Compound & System & Functional & Remark & Charge state with the lowest formation energy at every Fermi level in the Si$_{0.75}$Ge$_{0.25}$ gap [e] \\
\hline
SiO$_{2}$/Si$_{0.75}$Ge$_{0.25}$(001) interface with the Si$_{0.75}$Ge$_{0.25}$ strained to Si & Si dangling bond (backed by two Si and one Ge, a centre of the Pb family) with added Br near the interface, at a depth of 0.9 Å in the Si$_{0.75}$Ge$_{0.25}$ from interface 1 & hybrid DFT (HSE06) & one site in one model; shallow levels aren't counted; a lower structure may be missing & 0.00 \\